DFT results

Calculations on Bi2ZrSr (R-3m) with PET-OMat-S (machine-learned potential) yield an elastic constant C44 of 37.43 GPa, a Poisson's ratio (Hill) of 0.333, a longitudinal acoustic velocity (polycrystalline average) of 3.019 km s⁻¹, an aggregate shear-wave velocity VS of 1.511 km s⁻¹ and a Debye temperature from elastic wave velocities of 158.1 K.

Calculations on ordered In0.5Ga0.5Se0.5Te0.5 (R3m) with DFT (LDA) (remark: doubtful) yield an elastic constant C44 of 11.93 GPa and a Poisson's ratio (Hill) of 0.250.

With MACE-MPA-0 (machine-learned potential), we obtain for CuCo (P-3m1) an elastic constant C44 of 50.49 GPa.

With PET-OMat-S (machine-learned potential), we obtain for Al2PAs (R3m) an elastic constant C44 of 37.73 GPa, a Poisson's ratio (Hill) of 0.257, an empirically estimated Vickers hardness of 6.440 GPa, a longitudinal acoustic velocity (polycrystalline average) of 6.603 km s⁻¹, an aggregate shear-wave velocity VS of 3.774 km s⁻¹ and a Debye temperature from elastic wave velocities of 444.5 K.

Calculations on ordered Ta0.5Nb0.5N (P-3m1) with PET-OMAD-S (machine-learned potential) yield an elastic constant C44 of 207.9 GPa.

With PET-MAD-S 1.6 (machine-learned potential), we obtain for Cd2Zn3S4Se (R3m) an elastic constant C44 of 19.05 GPa, a Poisson's ratio (Hill) of 0.338, a longitudinal acoustic velocity (polycrystalline average) of 4.529 km s⁻¹, an aggregate shear-wave velocity VS of 2.239 km s⁻¹ and a Debye temperature from elastic wave velocities of 265.2 K.

Calculations on Fe4Ni (I4/mmm) with PET-OMat-S (machine-learned potential) yield an elastic constant C44 of 96.69 GPa.

Calculations on BiSbSe2Te (R3m) with PET-OMAD-S+D3(BJ) (machine-learned potential) yield an elastic constant C44 of 40.83 GPa.